Computed values

r2SCAN predicts that Mg2MnN2 (C2/m) has a shortest Mn–N bond length of 1.93 Å and a shortest Mg–N bond length of 2.06 Å.